DFT results

At the PET-OMat-S (machine-learned potential) level, MgZn3Se4 (P-43m) shows a Voigt–Reuss–Hill shear modulus of 24.08 GPa, a VRH-averaged elastic modulus E of 62.72 GPa, a highest zone-center phonon frequency of the computed cell of 287.1 1/cm, an energy of mixing ΔE_mix (reference states: ZnSe and MgSe, both in space group F-43m) of 9.421 meV atom⁻¹, a ν (Hill average) of 0.302 and a longitudinal wave speed c_L in a polycrystal of 4.321 km/s. According to r²SCAN, Hf3BN2 (Immm) has a DOS within ~0.2 eV of E_F of 0.205 states/eV per atom. At the r²SCAN+rVV10 level, Hf2MoS6 (R-3) shows a C13 of 12.09 GPa, a C33 of 40.74 GPa, a C44 of 12.56 GPa, a maximum local spin moment of 1.500 μB and a ν (Hill average) of 0.223. At the GGA-PBEsol level, NbCsK2O4 (I-4) shows a Voigt–Reuss–Hill shear modulus of 8.96 GPa, a VRH-averaged elastic modulus E of 24.55 GPa, a C11 of 39.18 GPa, a C12 of 24.16 GPa and a C13 of 27.75 GPa.